DFT results

ωB97M-V//ωB97X-D3(BJ) gives the gas-phase dissociative electron attachment e⁻ + Co(acac)(CO) → Co(CO)⁻ + acac (acac: acetylacetonato) (remark: not checked against measurements; spin-contaminated) a 0 K thermochemical limit for the reaction of 3.90 eV. RPBE//r²SCAN+rVV10 gives the reaction Sb(CH3)3(g) → Sb(CH3)2* + CH3* (dissociative adsorption) at the two atoms of one dimer (bare Ge and bare Ge) on H-terminated Ge(001)-(2×1) except at the reaction site (2.56 nm² cell) (remark: r2SCAN+rVV10 missed its lab check on barriers; one fragment hasn't reached its own site) an activation barrier relative to the adsorbed state of 1.48 eV and a TS energy vs. separated reactants of 1.06 eV. HSE06 predicts that the complex formed by a Mg atom occupying a Hf lattice site and the O vacancy (MgHf–VO) in monoclinic HfO$_2$ (on the O site with 3 Hf neighbours at a mean 2.08 Å, net spin 1 μB at charge -1 and 0 μB at charge -2, in a metastable form at charge -2) (remark: such energies were too low in their lab check) has a vertical defect-to-conduction-band transition energy, initial charge -2 of 1.68 eV. HSE06 on r²SCAN geometries gives the recoil ejection of HF from the surface of α-cristobalite SiO$_2$(101) (4.9 F/nm²) with 4.9 HF/nm² added (kick along the outward normal to the group HF as a whole, which has no covalent bonds to the surface and whose F lies 1.21 Å below the highest atom, 1.63 nm² cell at 0 K) (remark: not checked against measurements) a ΔE for removal of neutral HF to infinity (all atoms frozen) of 0.97 eV. HSE06 gives a Si dangling bond (backed by three C) near the interface of nitrided SiO2 on the polar faces of 4H-SiC (0.7 Å into the 4H-SiC from interface 1, the Si face, (0001), of 4H-SiC against nitrided SiO2, total charge 0, reaction: Si-H + NH3 → Si-NH2 + H2) (remark: one path at one site in one model; an end point may not be fully relaxed; the path dips below its start; not checked against measurements) an IS energy vs. isolated neutral passivated site + NH$_3$(g) of 1.15 eV. r2SCAN gives the Sc–vacancy pair moving on the Zn sublattice in B4 ZnO (path: the lowest for long-range travel within one plane, charge -1) (remark: a rival form or path lies close; not checked against measurements) a lowest principal value of the migration dipole tensor, P$_{saddle}$ − ⟨P$_{ground}$⟩ with the ground state averaged over its orientations (positive when it dilates the lattice) of -0.8 eV, an intermediate principal value of the saddle-point elastic dipole tensor relative to the orientation-averaged ground state (positive = expansive) of 1.7 eV and a ΔP$_{max}$, largest principal elastic dipole of the transition state after subtracting the orientation-averaged ground-state dipole (positive for dilatation of the crystal) of 8.3 eV. harmonic transition-state theory on r²SCAN+rVV10//rev-vdW-DF2 predicts that the reaction Al(CH3)3* → Al(CH3)2* + CH3* on Mo(321) precovered with 7.2 CH3 per nm² (1.11 nm² cell) (remark: the same calculation in rev-vdW-DF2 missed its lab check on clean surfaces' barriers; it may split as it lands; the saddle has no imaginary mode on a rigid slab; the layer rearranges into a higher form than its reference, and a lower one may exist; the search may have missed a lower arrangement of the layer; may be too fast, as any rise to the separated fragments isn't counted) has a log₁₀ of the forward rate constant k$_f$ (s⁻¹) at 200 °C of 1.9, a log₁₀ of the forward rate constant k$_f$ (s⁻¹) at 300 °C of 3.2 and a log₁₀ of the forward rate constant k$_f$ (s⁻¹) at 400 °C of 4.1. r²SCAN ΔSCF on r²SCAN+rVV10 geometries gives a C atom (bonded to 2 H and 2 C; one of 2 alike) of intact adsorbed BuOH on hydroxylated monoclinic ZrO$_2$(-111) surface (4.5 bridging OH/nm²) (coverage 0.75 per nm²) (remark: its lab check passed, but had no case like this; a bond of the surface opens) a C 1s BE (vs. E$_{vac}$ of the adsorbate-free surface, one-point calibration to experiment) of 289.95 eV. r²SCAN+rVV10//rev-vdW-DF2 gives the reaction Rh(C2H4)2(acac)(g) + 47/4 O2(g) → Rh(s) + 9 CO2(g) + 15/2 H2O(g) (acac: acetylacetonate) (remark: this method missed its lab check, putting depositions too far uphill) a reaction energy from total electronic energies of -48.60 eV, a reaction free energy at 200 °C with each gas at 1 bar of -50.58 eV, a reaction free energy at 300 °C with each gas at 1 bar of -51.05 eV and a reaction free energy at 400 °C with each gas at 1 bar of -51.51 eV. DD-PBE0 on HSE06 geometries gives interstitial Ir in beta-Si3N4 (P63/m) (charge 0, spin 1/2, about C1 symmetry, nucleus: Si with 4 N at 1.74 to 1.82 Å and 1 Ir at 2.34 Å, 2.34 Å from the atom with the most spin) a Voronoi spin population of the atom of -0.004 electrons. r²SCAN molecular dynamics predicts that one impact of a neutral 5 eV Cl atom on freely suspended single-layer graphene (incident along the normal, aimed at a point 0.1 Å from the highest C atom, on a line that passes 0.10 Å from C at the top and 1.36 Å from C at the top, slab at 0 K) (remark: one trajectory, not a mean) has a max. Cl depth relative to the highest host atom (positive below, negative above) of -1.48 Å, a r$_{min}$(projectile–C) over the trajectory of 1.48 Å and a maximum C recoil energy in the slab of 1.90 eV. r²SCAN+rVV10//rev-vdW-DF2 predicts that atomic Br adsorbate on Al-terminated Al$_3$Ti(110) with a preadsorbed Br density of 8.6 per nm² (1.4 nm² cell) (remark: the same calculation in rev-vdW-DF2 missed its lab check on clean surfaces; the surface itself rearranges; the layer rearranges into a lower form than its reference; an adsorbed state may be short-lived; the layer has a lower arrangement that the search missed; may include a further rebuilding of the surface) has an adsorption energy (negative values indicate binding) of -1.87 eV and an E$_{ads}$ − E$_{ads}$(clean surface), positive if weaker of 1.41 eV. r²SCAN+rVV10 gives a shorted ferroelectric capacitor with P4mm PbZr$_{0.5}$Ti$_{0.5}$O$_3$(001) meeting the terminal Ir plane of IrAl(001) at both interfaces (16 cation planes thick, ending in (Zr,Ti)O2 below and PbO above, ordered alloy, CsCl-type IrAl strained to fit the film, abrupt single-domain model, at the top electrode) (remark: this method missed its lab check; the electrode is strained by up to 5.7%; sensitive to the k-mesh; carriers spilled into the film in r2SCAN+rVV10, so barriers and fields reflect a pinned band edge, not the interface; includes any change in the interface's bonding) an electron barrier change ΔΦ$_n$ upon polarization switching (away from the electrode minus toward it) of 0.06 eV and an effective interfacial screening length of 0.003 Å. r²SCAN+rVV10 predicts that calcium and tantalum co-doped ZrO$_2$, antipolar orthorhombic phase (Pbca), at 6.25% and 12.5% of cation sites, respectively (stress-free, one quasi-random Zr26Ta4Ca2O64 cell) has an ECN(O) of 3.3 and an average bond distance of O to its bonded neighbors of 2.132 Å. r²SCAN on r²SCAN+rVV10 geometries predicts that hexagonal 2H-MoTe$_2$ (P63/mmc) with Te sites 1% occupied by F (2.6×10²⁰ dopants/cm³) (bulk layered crystal, periodic array of neutral dopants, at the undoped r2SCAN+rVV10 lattice, site symmetry m, no spin-orbit coupling) (remark: not checked against measurements; another form is close in energy, and other methods may prefer it) has a total magnetic moment per dopant of 1 Bohr magnetons, a local spin moment m_F of 0.03 Bohr magnetons and a mag. moment on the atoms bonded to F of 1.01 Bohr magnetons. r²SCAN on HSE06 geometries gives a Mo atom occupying a Ti lattice site (MoTi) in rutile (TiO$_2$) (charge -1, spin 3/2, about D2h symmetry, nucleus: O with 2 Ti at 1.90 to 1.92 Å and 1 Mo at 2.06 Å, 2.06 Å from the atom with the most spin, mean of 4 alike) a ¹⁷O quadrupole coupling constant of 1.61 MHz and a Voronoi spin population of the atom of 0.058 electrons.